Calculated properties

With HSE, we obtain for Ta on Hf's site next to interstitial H in HfZrO4 in Pc (net spin 0 μB at charge -2 and 1 μB at charge -3) (remark: the host also self-traps holes; such values missed their lab check) an emission FWHM at 0 K for hole capture in charge state -3 of 0.47 eV.
Calculations on the (Ge(Si) + Te(Si)) complex in diamond cubic elemental silicon in Fd-3m (net spin 0 μB at charge +2 and 1 μB at charge +1) with HISS (remark: such values missed their lab check) yield a FWHM at 0 K of the luminescence from electron capture by a centre of charge +2 of 0.07 eV and an emission FWHM at 0 K for hole capture in charge state +1 of 0.07 eV.
Calculations on a C(i) center in monoclinic zirconium(IV) oxide (net spin 1 μB at charge +3 and 0 μB at charge +2, in a metastable form at charge +2) with HISS (remark: one charge is never the lowest (negative U); such values missed their lab check) yield a FWHM at 0 K of the luminescence from electron capture by a centre of charge +3 of 0.66 eV.
With r²SCAN, we obtain for a C(O) center in hexagonal lanthanum sesquioxide in P-3m1 (net spin 1 μB at charge +1 and 2 μB at charge 0, in a metastable form at charge 0) (remark: one charge is never the lowest (negative U); the host also self-traps holes; such values missed their lab check) an emission FWHM at 0 K for hole capture in charge state 0 of 0.43 eV.